Task: estimate the EAM (force field) result for Mo3Ti (Pm-3n).
Answer: lowest optical phonon at the zone centre (negative if imaginary) 160.6 cm⁻¹

Task: estimate the PET-MAD-S 1.6 (machine-learned potential) result for CHf2N3Nb2 (R-3m).
Answer: lowest optical phonon at the zone centre (negative if imaginary) 94.16 cm⁻¹

Q: What does GGA-PBEsol give for ScTaO4 (Pnc2) (+0.8% uniaxial strain along [001])?
A: The lowest optical phonon at the zone centre (negative if imaginary) is 133.0 cm⁻¹.

Task: estimate the PET-MAD-S 1.6+D3(BJ) (machine-learned potential) result for BeCdSSe (P3m1).
Answer: lowest optical phonon at the zone centre (negative if imaginary) 75.10 cm⁻¹